Simulation summary

- WCl* to W* + Cl* step over Si-terminated tetragonal WSi$_{2}$(112) pre-covered by Si at 12.1 per nm², surface cell area 1.24 nm²: r²SCAN+rVV10//rev-vdW-DF2 (remark: the same calculation in rev-vdW-DF2 missed its lab check on clean surfaces' barriers; the surface itself rearranges) activation energy from the adsorbed reactant 0.40 eV, TS energy shift, covered minus clean surface, gas-referenced -0.79 eV
- the reaction Mo(PF3)* → Mo* + PF3* on Mo/Si-terminated tetragonal MoSi2(110): optB88-vdW//rev-vdW-DF2 (remark: the same calculation in rev-vdW-DF2 missed its lab check; a ligand is bound by another atom than usual; the saddle has no imaginary mode on a rigid slab) activation energy from the adsorbed reactant 0.18 eV
- N$_{2}$O(ads) → NO(ads) + N(ads) on Rh(111) at a CO precoverage of 9.9 nm⁻², surface cell area 1.01 nm²: RPBE//rev-vdW-DF2 (remark: the barrier may be too high, as the path starts above the reactants' lowest state; the barrier may be too low, as DFT didn't follow the whole path; an earlier saddle may be higher; the reactant is unbound in this method, so this means little) activation energy from the adsorbed reactant 0.86 eV
- reaction Ti(N(CH3)2)3(Cp)* → Ti(cyclo[CCHCHCHCH])(N(CH3)2)3* + H* on Si-terminated C54-TiSi2(111) precovered with 13.2 H per nm², surface cell area 1.82 nm²: r²SCAN+rVV10//rev-vdW-DF2 (remark: the same calculation in rev-vdW-DF2 missed its lab check on clean surfaces' barriers; the surface itself rearranges; the layer rearranges into a lower form than its reference; the layer has a lower arrangement that the search missed; counts from the reactant's rearranged layer; the top may be too high, as its layer is in a higher form than the reactant's; the search may have missed a lower arrangement of the layer; may include a further rebuilding of the surface) activation energy from the adsorbed reactant 1.11 eV
- the reaction (Cp)* → cyclo[CCHCHCHCH]* + H* on Si-terminated HfSi(210) (axes b < c < a): r²SCAN+rVV10//rev-vdW-DF2 (remark: the same calculation in rev-vdW-DF2 missed its lab check) activation energy from the adsorbed reactant 1.49 eV
- CH$_{3}$OH(ads) → CH$_{3}$O(ads) + H(ads) on Ru(0001) at a CH$_{2}$CHCHCH$_{2}$ precoverage of 2.0 nm⁻², surface cell area 1.02 nm²: rev-vdW-DF2 (remark: this method missed its lab check on clean surfaces' barriers) activation energy from the adsorbed reactant 0.53 eV, activation barrier for the back reaction starting from separately adsorbed products 1.13 eV
- reaction Co(tmeda)Cl2* → Co(CH3N(CH2)CH2CH2N(CH3)CH3)Cl2* + H* on Co/Si-terminated CoSi(100) precovered with 14.1 Si per nm², 1.56 nm² cell, tmeda: tetramethylethylenediamine: rev-vdW-DF2 (remark: this method missed its lab check on clean surfaces' barriers; the surface itself rearranges; an adsorbed state may be short-lived) activation energy from the adsorbed reactant 1.72 eV
- reaction Cu(dmap)2* → Cu(CH3N(CH3)CH2C(CH3)O)(dmap)* + H* on Al/Cu-terminated η2-CuAl(001) (axes b < c < a), dmap: 1-dimethylamino-2-propoxide: optB88-vdW//rev-vdW-DF2 (remark: the same calculation in rev-vdW-DF2 missed its lab check; it probably has a faster way to split) activation energy from the adsorbed reactant 1.87 eV, saddle-point energy with respect to the gaseous reactant -3.43 eV
- the reaction MoF6* → MoF5* + F* on Mo(321) precovered with 16.2 B per nm², 1.11 nm² cell: optB88-vdW//rev-vdW-DF2 (remark: the same calculation in rev-vdW-DF2 missed its lab check on clean surfaces' barriers; the surface itself rearranges; the search may have missed a lower arrangement of the layer; DFT didn't follow the whole path) activation energy from the adsorbed reactant 0.99 eV, saddle-point energy with respect to the gaseous reactant -1.25 eV
- reaction Ni(tmeda)* → Ni(CH3N(CH2)CH2CH2N(CH3)CH3)* + H* on Al-terminated NiAl(100), tmeda: tetramethylethylenediamine: rev-vdW-DF2 (remark: this method missed its lab check; the barrier may be too low, as DFT didn't follow the whole path) activation energy from the adsorbed reactant 1.21 eV
- dissociation of adsorbed HCHO into adsorbed HCO and H on Cl-precovered Ir(111) (7.8 Cl atoms per nm²), surface cell area 1.03 nm²: optB88-vdW//rev-vdW-DF2 (remark: the same calculation in rev-vdW-DF2 missed its lab check on clean surfaces' barriers; the layer rearranges into a higher form than its reference, and a lower one may exist; an adsorbed state may be short-lived; the search may have missed a lower arrangement of the layer) activation energy from the adsorbed reactant 0.41 eV
- bond-breaking step that turns adsorbed SiF2I2 into adsorbed SiFI2 plus fluorine adatom on Co/Si-terminated CoSi2(110): optB88-vdW//rev-vdW-DF2 (remark: the same calculation in rev-vdW-DF2 missed its lab check; the path may rise further; only an estimate, as no saddle converged) activation energy from the adsorbed reactant 0.08 eV, saddle-point energy with respect to the gaseous reactant -0.82 eV
- reaction Cu(hfac)(cod)* → Cu(CF3C(O)CC(CF3)O)(cod)* + H* on Al/Cu-terminated θ-CuAl2(101), cod: 1,5-cyclooctadiene, hfac: hexafluoroacetylacetonate: RPBE//rev-vdW-DF2 (remark: the surface itself rearranges; the barrier may be too low, as DFT didn't follow the whole path; a much lower path may exist; it probably has a faster way to split) activation energy from the adsorbed reactant 1.82 eV, saddle-point energy with respect to the gaseous reactant 1.56 eV
- reaction Ru(chd)(CO)* → Ru(chd)* + CO* on Al/Ru-terminated RuAl(110), chd: 1,3-cyclohexadiene: r²SCAN+rVV10//rev-vdW-DF2 (remark: the same calculation in rev-vdW-DF2 missed its lab check; the slab's lower magnetic state isn't used) activation energy from the adsorbed reactant 0.45 eV
- surface reaction SiH$_{3}$CH$_{3}$(ads) → SiH$_{2}$CH$_{3}$(ads) + H(ads) on Ni/Si-terminated NiSi(111) with 2.6 Si adatoms per nm², surface cell area 1.16 nm²: r²SCAN+rVV10//rev-vdW-DF2 (remark: the same calculation in rev-vdW-DF2 missed its lab check on clean surfaces' barriers) activation energy from the adsorbed reactant 0.28 eV, activation barrier for the back reaction starting from separately adsorbed products 1.20 eV, saddle-point energy with respect to the gaseous reactant -0.03 eV, TS energy shift, covered minus clean surface, gas-referenced 0.27 eV
- MoF$_{5}$(ads) → MoF$_{4}$(ads) + F(ads) on Si-terminated Mo$_{3}$Si(110), N(CH$_{3}$)$_{2}$-precovered at 3.0 nm⁻², surface cell area 1.35 nm²: optB88-vdW//rev-vdW-DF2 (remark: the same calculation in rev-vdW-DF2 missed its lab check on clean surfaces' barriers; the layer rearranges into a higher form than its reference, and a lower one may exist) activation energy from the adsorbed reactant 0.23 eV, saddle-point energy with respect to the gaseous reactant -2.47 eV, TS energy shift, covered minus clean surface, gas-referenced 0.22 eV